Simulation summary

When the (001) facet of triclinic CuAuF4 in P-1, No. 2 (outermost layer Au, subsurface F, from the bulk band edges) is calculated with r²SCAN, the IP is 7.34 eV.
When the (011) facet of orthorhombic La2RhN3 in Immm, No. 71 (outermost layer a half layer of N, subsurface La) is calculated with r²SCAN, the work function is 2.86 eV.